Calculated properties

Compound & Symmetry & Method & Volume per atom [Å^3/atom] \\
\hline
S$_{4}$SiSr$_{2}$ & Ama2 & r2SCAN+rVV10 & 24.9 \\
Al$_{3}$Mg$_{3}$PdSi$_{2}$ & P$\bar{6}$2m & r²SCAN & 17.1 \\
U3Ni3Sb4 & I-43d & r²SCAN & 21.0 \\
PoPt$_{2}$Se$_{3}$ & C2/m & r2SCAN+rVV10 & 24.8 \\